DFT results

La8 N4 Se3 Te3 (Pm) by GGA-PBEsol → mean distance from the Te site to its 5 nearest neighbours 3.280 Å